Hf2ZrSnS8 in P2/m
functional: SevenNet-l3i5+D3(BJ) (machine-learned potential)
volume: 22.0 Å³ per atom